Calculated properties

With vdW-DF2, we obtain for Hf(OiPr)4 adsorbed on bare Mo(110) (coverage 0.65 per nm², intact) a shortest bond from adsorbate Hf to surface Mo of 2.95 Å. With r2SCAN, we obtain for a nitrogen-site vacancy neighboring zinc substituting for aluminum in w-AlN (charge 0, atom: N with 3 Al at 1.85 to 1.86 Å and 1 Zn at 2.02 Å, 2.0 Å from the defect) (remark: the vacancy's electrons may be shared out unevenly) a Bader charge of N (ground state) of -2.23 e and a change in the Bader charge of N (from the perfect crystal) of 0.18 e. Calculations on an O atom (bonded to 2 In, 1 Ga and 1 Zn; 3.94 Å from the defect) at an O vacancy (charge 0; the missing O was bonded to 1 In, 1 Ga and 2 Zn; nearest metals Zn at 1.6 Å, Zn at 1.7 Å, In at 2.1 Å, Ga at 2.9 Å and Ga at 3.7 Å) in amorphous mixed oxide of indium, gallium and zinc in the atomic proportions 1:1:2 with HSE06 on r²SCAN geometries (remark: such values missed their lab check; a learned potential made the glass; includes a lasting rearrangement of the glass) yield a quadrupole coupling C_Q of ¹⁷O of 2.37 MHz. With r2SCAN, we obtain for a fluorine interstitial defect in alpha-Ge (experimental lattice constants, q = -1) a Bader charge of Ge (mean over 4 atoms 2.4 Å from the defect's centre) of 0.18 e, a Bader charge of Ge (mean over 3 atoms 2.8 Å from the defect's centre) of 0.05 e, a Bader charge of Ge (mean over 3 atoms 2.9 Å from the defect's centre) of 0.05 e, a Bader charge of Ge (mean over 5 atoms 4.7 Å from the defect's centre) of -0.01 e, a Bader charge of Ge (one atom 4.8 Å from the defect's centre) of -0.04 e and a Bader charge of Ge (mean over 3 atoms 4.9 Å from the defect's centre) of -0.04 e. With r²SCAN + spin-orbit coupling, we obtain for CaRh3B2 (P6/mmm) (r2SCAN structure) a ballistic conductance per area (across the (0001) plane) of 0.398 ×10¹⁵ S/m², a ballistic conductance per area (across the (10-10) plane) of 0.276 ×10¹⁵ S/m², a ballistic conductance per area (across the (11-20) plane) of 0.288 ×10¹⁵ S/m² and a ballistic conductance per area (across the (10-11) plane) of 0.370 ×10¹⁵ S/m². With a collision-limit estimate on ωB97M-V//PBE0-D3(BJ) with Lindemann falloff, we obtain for the gas-phase reaction Al(MeCp)(CH3)2 → Al(CH3)2 + MeCp (remark: not checked against measurements) a log10 of an upper bound on the rate constant in s⁻¹ (300 °C, in 100 Pa of N2) of -11.1. With r2SCAN, we obtain for nitrogen incorporated in place of oxygen in an amorphous oxide of In, Ga and Zn in the atomic ratio 1:3:2 (at an O site with original Ga–O bond lengths of 1.87, 1.87 and 1.88 Å) (remark: a learned potential made the glass; not checked against measurements, and a related check on crystals missed; the RPA puts such levels lower in energy; one site in one model) a transition level below conduction band (+1/-1) of 1.22 eV. With PBE0-D3(BJ)//ωB97X-D3(BJ), we obtain for the gas-phase electron-impact dissociative ionization Ir(CO)(PF3) + e⁻ → PF3⁺ + Ir(CO) + 2e⁻ (remark: not checked against measurements) a thermochemical threshold energy at 0 K of 13.10 eV. Calculations on the scission of the Si-N bond of SiF3-N(SiH3)2 (a Si3N4 model cluster) by HF2⁻ in aqueous solution (3 added explicit waters, c(etchant) = 1 mol/L, along the associative path) with r²SCAN-D4/SMD//B3LYP-D4 (remark: this method missed its lab check; in ωB97M-V/SMD it lies below a neighboring minimum, so is no barrier from that side) yield a Gibbs energy of the first transition state relative to the separated reactants (Si-F forms and H transfer, 25 °C) of 21.4 kJ/mol. Calculations on Si segregant at the Σ11 (113)[1-10] STGB in fcc Rh (one solute per 0.84 nm² of boundary area) with r2SCAN (remark: this method missed its lab check) yield a segregation energy from a substitutional site in bulk Rh (negative if bound) (most stable site) of -0.30 eV. With B3LYP-D4/C-PCM with no outer waters, we obtain for the [Pt(C2H4NO2)(H2O)2]⁺ cation in water (square planar, singlet, ligand bound by 1 amine N and 1 carboxyl O; ligand, in any protonation state: glycinate) a O-H bond length of the most positive H of 0.975 Å, a zero-point energy of 322.4 kJ/mol and a coordination number of Pt of 4. With scalar-relativistic MP2, we obtain for a pair of neutral B and Ni atoms in vacuum (lowest-lying state found, measured from the free-atom dissociation limit) (remark: not checked against measurements) an interaction energy (0.35 Å apart) of 789.4 eV, an interaction energy (0.4 Å apart) of 564.7 eV, an interaction energy (0.45 Å apart) of 412.5 eV, an interaction energy (0.5 Å apart) of 302.6 eV, an interaction energy (0.6 Å apart) of 161.9 eV and an interaction energy (0.7 Å apart) of 86.10 eV. With ωB97X-D3(BJ), we obtain for gaseous Mo(NtBu)2(NH2)2 (name: diamidobis(tert-butylimido)molybdenum) a shortest Mo-N distance (center to ligand) of 1.724 Å, a longest Mo-N distance (center to ligand) of 1.962 Å, a smallest N-Mo-N angle of 107 degrees and a largest N-Mo-N angle of 114 degrees. Calculations on an O vacancy capturing one H in amorphous In-Ga-O (In:Ga = 1:2) (average of 4 sites, each surrounded by 1 In + 2 Ga) with HSE06 (remark: a learned potential made the glass; not checked against measurements) yield a lowest single-hop barrier (charge +1, H moves among the metals) of 1.00 eV. With r2SCAN, we obtain for interstitial H near the interface of nitrided SiO2 on 4H-SiC(11-20) (1.5 Å into the 4H-SiC from interface 2, bonded to 1 N at charge +1, bonded to 2 Si at charge -1) (remark: one site in one model; its depth differs with its charge; the same calculation in HSE06 missed its lab check) a transition level above valence band of 4H-SiC (+1/-1) of 1.61 eV. With r2SCAN, we obtain for He migration by the interstitial mechanism in W (Im-3m) (path: the lowest for long-range travel) (remark: the same calculation in PBEsol missed its lab check) a migration volume (positive if pressure raises the barrier) of 0.3 Å³, a slope of the migration barrier with tensile biaxial strain in the (110) plane (minimum over orientations) of -41 meV/%, a slope of the migration barrier with tensile biaxial strain in the (110) plane (maximum over orientations) of 15 meV/%, a slope of the migration barrier with tensile strain under uniaxial stress along [100] (minimum over orientations) of -12 meV/% and a slope of the migration barrier with tensile strain under uniaxial stress along [100] (maximum over orientations) of 2 meV/%. Calculations on a C atom (in C2H3O2; bonded to 3 H and C) of reacted acetic acid (split into C2H3O2 (on Zn) and H (on O)) on hydroxylated wz-ZnO(0001) (5.6 μ-OH nm⁻²) (adsorbed at a surface density of 0.92 × 10¹⁴ per cm²) with r²SCAN ΔSCF on r²SCAN+rVV10 geometries (remark: the slab has an unscreened polarization field; the slab's own field lowers the top's lines by roughly 0.2 eV against the substrate's; other products may be lower) yield a core-level C 1s binding energy (from the vacuum level of the adsorbate-free surface, calibrated to one measured line) of 289.03 eV. With PBEsol, we obtain for a 4-atom Cu cluster on bare Ti-terminated TiN(111) (most stable structure that is 3D or stands on the surface) (remark: the slab's magnetism may be an artefact) a shortest Cu-Cu distance within the cluster of 2.37 Å, a shortest distance to a surface Ti atom of 2.48 Å, a net Bader charge on the cluster of -1.79 e, a net Hirshfeld spin moment on the cluster of 0.0 μB and an adhesion energy against the free cluster frozen in this shape (positive if bound) of 8.92 eV. Calculations on interstitial H near the interface of SiO2 on Si(001) under 1.5% biaxial compression (8.3 Å from interface 1 into the Si, q = +1: bonded to 2 Si, q = -1: bonded to 1 Si) with r2SCAN (remark: one site in one model; the same calculation in HSE06 missed its lab check) yield a transition level above valence band of Si (+1/-1) of 0.45 eV. With r²SCAN+rVV10, we obtain for the reaction O-MoO2Cl* + H2O → O-MoO2(OH)* + HCl (co-reactant's ligand exchange; following O-H* + MoO2Cl2 → O-MoO2Cl* + HCl; the grafted Mo is bonded to two O of the surface) on hydroxylated monoclinic-phase HfO2 (-111), OH site density 2.3 per nm² terminal plus 2.3 per nm² bridging (cell cross-section 1.31 nm² parallel to the surface) (remark: not checked against measurements) an adsorption energy before reaction (negative if bound) of -1.48 eV, a reaction energy (from the separated reactants to the separated products) of 0.28 eV, a reaction energy (from the separated reactants to the adsorbed products, before desorption) of 0.00 eV and a desorption energy of the gaseous product of 0.28 eV. With r²SCAN+rVV10, we obtain for a loss peak (mostly the bend of OH bonded to Si; the higher in wavenumber of 2 such) in the infrared difference spectrum (after less before, reacting groups only, field normal to the surface, 20 cm-1 line width) of the step O-H* + O-Hf(C5H5)(NMe2)2* → (O)2Hf(C5H5)(NMe2)* + HNMe2 (earlier: HfCp(NMe2)3 binds at O-H and loses NMe2 as HNMe2) on SiO2 (amorphous, surface OH: 4.1 nm⁻²) (cell covering 1.5 square nanometres) (remark: not checked against measurements; one small patch, and a learned potential made the glass; the product may have lower forms) an infrared intensity lost (per cell, as that of one line of the same height) of 9.4 km/mol. With ωB97M-V//ωB97X-D3(BJ), we obtain for gaseous Ta(NtBu)H⁻ (anion of: (tert-butylimido)hydridotantalum) a ground-state spin multiplicity of 2. Calculations on gaseous Os(PF3)3 with r²SCAN-D4//PBE0-D3(BJ) (remark: a ground state's spin is unsure) yield an energy of the triplet relative to the singlet of 13.0 kJ/mol. Calculations on Co substituting for Al at the (101)[010] symmetric tilt grain boundary in θ-CuAl2 (most stable site, one solute atom per 0.92 nm²) with r2SCAN (remark: a lower structure of the clean boundary exists) yield a shortest Co-Al distance from the solute of 2.35 Å, a shortest Co-Cu distance from the solute of 2.49 Å, a Bader charge of the Co solute of -2.28 e, a Hirshfeld magnetic moment of the Co solute of 0.49 μB and a Voronoi volume of the Co solute of 12.9 Å³. Calculations on the gas-phase dissociative ionization e⁻ + Hf(NEt2) → Hf⁺ + NEt2 + 2 e⁻ with ωB97M-V//ωB97X-D3(BJ) (remark: not checked against measurements; spin-contaminated; an atom's spin-orbit lowering may be too small) yield a thermochemical threshold energy at 0 K of 10.28 eV. Calculations on an ordered monolayer of the carboxylic acid C11H5F17O2 (R-COOH → RCOO* + H*, R = 1H,1H,2H,2H-perfluorodecyl, H* on a surface anion) on α-Al2O3 (surface orientation (0001), no adsorbates) with optB88-vdW on rev-vdW-DF2 geometries (remark: not checked against measurements; a small difference, which magnifies errors; at one density or more, a surface atom has sunk, which raises the work function, and another form may be as low) yield a reaction energy per added molecule (on going from 2.04 to 2.56 per nm², negative if favourable) of -3.0 eV. Calculations on the reaction N-H* + Si3H8 → N-SiH2(SiH3)* + SiH4 on amorphous Si3N4, surface groups: 4.3 NH2/nm² + 4.3 NH/nm² (cell footprint 1.16 nm²) with HSE06-D3(BJ)//r²SCAN+rVV10 (remark: not checked against measurements; its edge-sharing tetrahedra may be unusually reactive; one patch of a glass that a learned potential made; other bonds change too; the slab has a lower form) yield a reaction energy (from the separated reactants to the adsorbed products) of -1.21 eV, a reaction energy (from the separated reactants to the separated products) of -0.80 eV and a desorption energy of the gaseous product of 0.41 eV. Calculations on the reaction Ru(C6H6)(chd) → Ru(C6H6)* + chd (Ru(C6H6)(chd) = (benzene)(1,3-cyclohexadiene)ruthenium) on Cu2O(100) with 5.6×10¹⁴ cm⁻² bridging OH (copper native oxide model) (1.43 nm² surface unit cell, gas-phase pressure of 10 Pa) with transition-state theory on HSE06-D3(BJ)//r²SCAN+rVV10 (remark: r2SCAN+rVV10 missed its lab check on sticking probabilities; a lower path may exist; from a constrained structure, not a true saddle; with estimated vibrations) yield a log10 of the net rate per site in s⁻¹, ignoring competing reactions (150 °C) of -23.2, a log10 of the net rate per site in s⁻¹, ignoring competing reactions (250 °C) of -19.1, a log10 of the net rate per site in s⁻¹, ignoring competing reactions (350 °C) of -16.4 and a log10 of the net rate per site in s⁻¹, ignoring competing reactions (450 °C) of -14.3. With PBE0-D3(BJ)//ωB97X-D3(BJ), we obtain for gas-phase Rh(OH)2⁺ production via e⁻ + Rh(OH)3 → Rh(OH)2⁺ + OH + 2e⁻ (remark: not checked against measurements; a ground state's spin is unsure) a thermochemical threshold energy at 0 K of 11.80 eV. Calculations on a C atom (bonded to H and 2 N; C-N 1.32 to 1.33 Å) of intact adsorbed 1,2,4-triazole on (2×2)-O_hcp/Ru(0001) at θ_O = 0.25 (adsorbed at a surface density of 0.99 × 10¹⁴ per cm²) with r²SCAN on r²SCAN+rVV10 geometries yield a Bader charge of C (ground state) of 1.14 e, a Bader charge of C (with the core hole, counting its charge) of -0.24 e and an adsorbate's gain of Bader electrons with the core hole (which overstates the charge transfer) of 0.69. Calculations on the gas-phase protolysis Rh(acac)(cod) + HCl → Rh(cod)Cl + Hacac (Hacac: acetylacetone (enol), acac: acetylacetonate, cod: 1,5-cyclooctadiene) with ωB97X-D3(BJ) yield a Rh-O distance (reacting bond in the first reactant) of 2.05 Å, a Rh-O Mayer bond order (reacting bond in the first reactant) of 0.70, a Hirshfeld charge on the Rh in the first reactant of 0.34 e, a H-Cl distance (reacting bond in the second reactant) of 1.28 Å and a H-Cl Mayer bond order (reacting bond in the second reactant) of 0.99. Calculations on an In atom (bonded to 6 O; 3.31 Å from the defect) at an O vacancy holding two H (charge +2; as one H on metal and a hydroxyl; the missing O was bonded to 3 In; nearest metals In at 1.8 Å, In at 2.2 Å, In at 2.3 Å, In at 3.7 Å and In at 3.7 Å) in a-In-Ga-O (cation ratio In:Ga = 3:1) with r2SCAN (remark: such values missed their lab check, which had only other elements; a learned potential made the glass) yield a quadrupole coupling C_Q of ¹¹⁵In of 162 MHz and a field-gradient asymmetry η of 0.53.